Compound; Method; Remark; Reaction energy for substituting Rh for Ni, consuming solid Rh and forming ferromagnetic solid Ni [eV]; E_seg (vs. equivalent site 5.2 Å deep, negative when this site is preferred) [eV]
one Rh solute atom at a substitutional site 1.7 Å under the FM Ni(100) surface; rev-vdW-DF2; this method missed its lab check on pure metals; 0.14; -0.01